Computed values

## tetragonal Fe5Al4Si (P4/mmm)
DFT (PBEsol) results
volume: 11.2 Å³/atom

## cubic gadolinium monobismuthide (001) surface (Fm-3m), film thickness 15.7 Å
DFT (PBEsol) results
net magnetic moment μ: 3.50 μB/atom

## Mn2Te3 (P63/mcm), (10-11) surface, 8.1 Å film
DFT (PBEsol) results
work function φ: 4.54 eV

## triclinic BaSrSI2 (P1)
HSE06+D3 results
harmonic mean of the directional hole effective masses: 0.996 m0
mixing energy relative to Sr2SI2 and Ba2SI2 in the R-3m structure: 6.367 meV atom⁻¹

## rhombohedral PtNi3 (10-10) surface (R-3m), film thickness 5.3 Å
HISS results
near-Fermi-level density of states (DOS, window half-width ≈ 0.2 eV): 0.233 states/eV per atom
DOS spin polarization near EF: -7.62 %
maximum atom-resolved spin moment: 1.013 μ_B

## monoclinic SrCa2YSe4 (P2/m)
r2SCAN+D3(BJ) results
near-Fermi-level density of states (DOS, window half-width ≈ 0.4 eV): 0.265 states/eV per atom

## monoclinic ScAl3Se4Te2 (C2)
rVV10 results
remark: doubtful: it includes the strain energy of another functional's geometry
E_f: -0.71 eV per atom

## monoclinic MgZn7SeTe7 (Cm), neutral V_Zn (site 1 of 7), 32-atom host supercell, chemical potentials taken from the elemental phases
DFT (PBEsol) results
remark: doubtful: it relaxed to a cell whose proportions differ from the given one's by over 8%
defect formation enthalpy ΔHf: 2.20 eV

## Ca3PBr3 (Pm-3m)
DFT (PBEsol) results
E_f: -1.89 eV per atom

## Sr4HgPb2 (R-3m), (10-11) surface, 9.6 Å film
r2SCAN+rVV10 results
remark: doubtful: it includes the strain energy of another functional's geometry
specific surface energy: 0.84 J/m2

## orthorhombic Zr5Rh2Pt (Fmmm), Fe_Rh, on 1 of 8 sublattice sites
SevenNet-0 (machine-learned potential) results
remark: doubtful: it relaxed to a cell whose proportions differ from the given one's by over 8%
substitution energy E_sub: 1.07 eV

## monoclinic Li2GeZrSe4 (P2/m)
HSE06 hybrid DFT results
theoretical largest spacing between adjacent energy levels near the Fermi level: 0.393 eV
theoretical gap between the highest occupied and lowest unoccupied levels: 0.393 eV